Calculated properties

detailed balance with unit sticking on optB88-vdW//rev-vdW-DF2 run on Al(C₂H₅)Cl₂ on the mixed aluminum/scandium-terminated Al₃Sc (111) surface (remark: the same calculation in rev-vdW-DF2 missed its lab check on binding energies) finished: log10 of the thermal desorption rate constant k_des in s⁻¹ at 200 °C = -1.9, log10 of the thermal desorption rate constant k_des in s⁻¹ at 300 °C = 1.4, log10 of the thermal desorption rate constant k_des in s⁻¹ at 400 °C = 3.7
detailed balance with unit sticking on optB88-vdW//rev-vdW-DF2 run on cyclo[CH(SiI₃)CHCHCHCH]* on Si-terminated NiSi₂(111) (remark: the same calculation in rev-vdW-DF2 missed its lab check on binding energies) finished: log10 of the thermal desorption rate constant k_des in s⁻¹ at 200 °C = 1.4, log10 of the thermal desorption rate constant k_des in s⁻¹ at 300 °C = 4.6, log10 of the thermal desorption rate constant k_des in s⁻¹ at 400 °C = 6.8
detailed balance with unit sticking on r²SCAN+rVV10//rev-vdW-DF2 run on SiH₂Cl₂ on the mixed cobalt/silicon-terminated CoSi₂ (110) surface (remark: the same calculation in rev-vdW-DF2 missed its lab check on binding energies; some starts fell apart, so it may be short-lived) finished: log10 of the thermal desorption rate constant k_des in s⁻¹ at 200 °C = 11.5, log10 of the thermal desorption rate constant k_des in s⁻¹ at 300 °C = 12.2, log10 of the thermal desorption rate constant k_des in s⁻¹ at 400 °C = 12.6
detailed balance with unit sticking on rev-vdW-DF2 run on Mo(C6H6)2 adsorbed on Si-terminated Mo3Si(110) (remark: this method missed its lab check on binding energies) finished: log10 of the thermal desorption rate constant k_des in s⁻¹ at 200 °C = 6.7, log10 of the thermal desorption rate constant k_des in s⁻¹ at 300 °C = 8.3, log10 of the thermal desorption rate constant k_des in s⁻¹ at 400 °C = 9.4
detailed balance with unit sticking on r²SCAN+rVV10//rev-vdW-DF2 run on cyclo[C(CH₂CH₃)CH₂CH₂CH₂CH]* on Al-terminated RuAl(100) (remark: the same calculation in rev-vdW-DF2 missed its lab check on binding energies) finished: log10 of the thermal desorption rate constant k_des in s⁻¹ at 200 °C = 9.6, log10 of the thermal desorption rate constant k_des in s⁻¹ at 300 °C = 11.1, log10 of the thermal desorption rate constant k_des in s⁻¹ at 400 °C = 12.1
detailed balance with unit sticking on RPBE//rev-vdW-DF2 run on adsorbed SiF₂ on the Ni-terminated (100) surface of δ-Ni₂Si (axis convention b < a < c) (remark: the same calculation in rev-vdW-DF2 missed its lab check on binding energies) finished: log10 of the thermal desorption rate constant k_des in s⁻¹ at 200 °C = -1.2, log10 of the thermal desorption rate constant k_des in s⁻¹ at 300 °C = 1.9, log10 of the thermal desorption rate constant k_des in s⁻¹ at 400 °C = 4.0
detailed balance with unit sticking on r²SCAN+rVV10//rev-vdW-DF2 run on AlCpCl2 adsorbed on Al-terminated Al3Ta(110) (remark: the same calculation in rev-vdW-DF2 missed its lab check on binding energies) finished: log10 of the thermal desorption rate constant k_des in s⁻¹ at 200 °C = -7.7, log10 of the thermal desorption rate constant k_des in s⁻¹ at 300 °C = -3.3, log10 of the thermal desorption rate constant k_des in s⁻¹ at 400 °C = -0.2
detailed balance with unit sticking on optB88-vdW//rev-vdW-DF2 run on CH3CH(CH3)NCHCH3 adsorbed on Al-terminated θ-CuAl2(001) (remark: the same calculation in rev-vdW-DF2 missed its lab check on binding energies) finished: log10 of the thermal desorption rate constant k_des in s⁻¹ at 200 °C = -4.5, log10 of the thermal desorption rate constant k_des in s⁻¹ at 300 °C = -0.4, log10 of the thermal desorption rate constant k_des in s⁻¹ at 400 °C = 2.4
detailed balance with unit sticking on rev-vdW-DF2 run on CpH adsorbed on Ru(10-15) (remark: this method missed its lab check on binding energies) finished: log10 of the thermal desorption rate constant k_des in s⁻¹ at 200 °C = -12.0, log10 of the thermal desorption rate constant k_des in s⁻¹ at 300 °C = -6.9, log10 of the thermal desorption rate constant k_des in s⁻¹ at 400 °C = -3.3
detailed balance with unit sticking on r²SCAN+rVV10//rev-vdW-DF2 run on adsorbed SiH₃OC(CH₃)(CHC(CH₃)(O)) on Rh(211) (remark: the same calculation in rev-vdW-DF2 missed its lab check on binding energies; a lower, chelated state may have been missed; the slab's lower magnetic state isn't used) finished: log10 of the thermal desorption rate constant k_des in s⁻¹ at 200 °C = -11.1, log10 of the thermal desorption rate constant k_des in s⁻¹ at 300 °C = -5.9, log10 of the thermal desorption rate constant k_des in s⁻¹ at 400 °C = -2.3
detailed balance with unit sticking on RPBE//rev-vdW-DF2 run on WO₂ on the (110) surface of tungsten (remark: the same calculation in rev-vdW-DF2 missed its lab check on binding energies) finished: log10 of the thermal desorption rate constant k_des in s⁻¹ at 200 °C = -38.1, log10 of the thermal desorption rate constant k_des in s⁻¹ at 300 °C = -28.4, log10 of the thermal desorption rate constant k_des in s⁻¹ at 400 °C = -21.6
detailed balance with unit sticking on rev-vdW-DF2 run on TiI4 adsorbed on Si/Ti-terminated C54-TiSi2(131) (axes a < b < c) (remark: this method missed its lab check on binding energies; some starts fell apart, so it may be short-lived) finished: log10 of the thermal desorption rate constant k_des in s⁻¹ at 200 °C = -24.5, log10 of the thermal desorption rate constant k_des in s⁻¹ at 300 °C = -17.2, log10 of the thermal desorption rate constant k_des in s⁻¹ at 400 °C = -12.1
detailed balance with unit sticking on RPBE//rev-vdW-DF2 run on MoI₃ adsorbate on the silicon-terminated (112) face of tetragonal-phase MoSi₂ (remark: the same calculation in rev-vdW-DF2 missed its lab check on binding energies) finished: log10 of the thermal desorption rate constant k_des in s⁻¹ at 200 °C = -22.7, log10 of the thermal desorption rate constant k_des in s⁻¹ at 300 °C = -15.5, log10 of the thermal desorption rate constant k_des in s⁻¹ at 400 °C = -10.5
detailed balance with unit sticking on optB88-vdW//rev-vdW-DF2 run on H₂O on the (321) surface of molybdenum (remark: the same calculation in rev-vdW-DF2 missed its lab check on binding energies) finished: log10 of the thermal desorption rate constant k_des in s⁻¹ at 200 °C = 6.8, log10 of the thermal desorption rate constant k_des in s⁻¹ at 300 °C = 8.2, log10 of the thermal desorption rate constant k_des in s⁻¹ at 400 °C = 9.2
detailed balance with unit sticking on rev-vdW-DF2 run on CH₂CO on the (111) surface of iridium (remark: this method missed its lab check on binding energies) finished: log10 of the thermal desorption rate constant k_des in s⁻¹ at 200 °C = -0.6, log10 of the thermal desorption rate constant k_des in s⁻¹ at 300 °C = 2.7, log10 of the thermal desorption rate constant k_des in s⁻¹ at 400 °C = 4.9
detailed balance with unit sticking on optB88-vdW//rev-vdW-DF2 run on atomic Br adsorbed on Si-terminated tetragonal WSi2(112) (remark: the same calculation in rev-vdW-DF2 missed its lab check on binding energies) finished: log10 of the thermal desorption rate constant k_des in s⁻¹ at 200 °C = -20.7, log10 of the thermal desorption rate constant k_des in s⁻¹ at 300 °C = -14.6, log10 of the thermal desorption rate constant k_des in s⁻¹ at 400 °C = -10.4
detailed balance with unit sticking on RPBE//rev-vdW-DF2 run on AlCl3 adsorbed on Al/Rh-terminated RhAl(110) (remark: the same calculation in rev-vdW-DF2 missed its lab check on binding energies) finished: log10 of the thermal desorption rate constant k_des in s⁻¹ at 200 °C = 7.1, log10 of the thermal desorption rate constant k_des in s⁻¹ at 300 °C = 8.7, log10 of the thermal desorption rate constant k_des in s⁻¹ at 400 °C = 9.7
detailed balance with unit sticking on r²SCAN+rVV10//rev-vdW-DF2 run on C₂H₂ adsorbed on Si-terminated MnP-type RhSi(011) (axes b < a < c) (remark: the same calculation in rev-vdW-DF2 missed its lab check on binding energies) finished: log10 of the thermal desorption rate constant k_des in s⁻¹ at 200 °C = -7.5, log10 of the thermal desorption rate constant k_des in s⁻¹ at 300 °C = -3.2, log10 of the thermal desorption rate constant k_des in s⁻¹ at 400 °C = -0.2
detailed balance with unit sticking on optB88-vdW//rev-vdW-DF2 run on CH₃C(CH₃)O adsorbed on Al-terminated γ-TiAl(110) (remark: the same calculation in rev-vdW-DF2 missed its lab check on binding energies) finished: log10 of the thermal desorption rate constant k_des in s⁻¹ at 200 °C = 1.1, log10 of the thermal desorption rate constant k_des in s⁻¹ at 300 °C = 4.2, log10 of the thermal desorption rate constant k_des in s⁻¹ at 400 °C = 6.3
detailed balance with unit sticking on optB88-vdW//rev-vdW-DF2 run on CO₂ on the (111) surface of platinum (remark: the same calculation in rev-vdW-DF2 missed its lab check on binding energies) finished: log10 of the thermal desorption rate constant k_des in s⁻¹ at 200 °C = 11.8, log10 of the thermal desorption rate constant k_des in s⁻¹ at 300 °C = 12.0, log10 of the thermal desorption rate constant k_des in s⁻¹ at 400 °C = 12.2
detailed balance with unit sticking on rev-vdW-DF2 run on Si2Cl6 adsorbed on Ni/Si-terminated NiSi(010) (axes b < a < c) (remark: this method missed its lab check on binding energies) finished: log10 of the thermal desorption rate constant k_des in s⁻¹ at 200 °C = 11.9, log10 of the thermal desorption rate constant k_des in s⁻¹ at 300 °C = 12.7, log10 of the thermal desorption rate constant k_des in s⁻¹ at 400 °C = 13.2
detailed balance with unit sticking on r²SCAN+rVV10//rev-vdW-DF2 run on SiBr₃CH₃ on the Si-terminated (10-12) surface of TaSi₂ (remark: the same calculation in rev-vdW-DF2 missed its lab check on binding energies) finished: log10 of the thermal desorption rate constant k_des in s⁻¹ at 200 °C = 11.9, log10 of the thermal desorption rate constant k_des in s⁻¹ at 300 °C = 12.7, log10 of the thermal desorption rate constant k_des in s⁻¹ at 400 °C = 13.2
detailed balance with unit sticking on r²SCAN+rVV10//rev-vdW-DF2 run on C₂H₄ on the mixed aluminum/nickel-terminated NiAl (110) surface (remark: the same calculation in rev-vdW-DF2 missed its lab check on binding energies) finished: log10 of the thermal desorption rate constant k_des in s⁻¹ at 200 °C = 9.7, log10 of the thermal desorption rate constant k_des in s⁻¹ at 300 °C = 10.7, log10 of the thermal desorption rate constant k_des in s⁻¹ at 400 °C = 11.4
detailed balance with unit sticking on r²SCAN+rVV10//rev-vdW-DF2 run on atomic I adsorbed on Si-terminated NbSi2(10-12) (remark: the same calculation in rev-vdW-DF2 missed its lab check on binding energies) finished: log10 of the thermal desorption rate constant k_des in s⁻¹ at 200 °C = -16.3, log10 of the thermal desorption rate constant k_des in s⁻¹ at 300 °C = -11.0, log10 of the thermal desorption rate constant k_des in s⁻¹ at 400 °C = -7.3